With r2SCAN+rVV10, we obtain for the reaction SiH4(g) → SiH3* + H* (dissociative adsorption; SiH3 goes to the P atom and H to the In atom) at two bonded surface atoms (bare In and bare P) on clean InP(110) (1.47 nm² cell) a TS bond length of the new Si-P bond of 2.58 angstrom, a TS bond length of the new H-In bond of 1.97 angstrom, a saddle-point distance R(Si···H) of the bond broken in the reaction of 1.69 angstrom and a lower bound on the imaginary frequency of the transition state of 336 cm-1.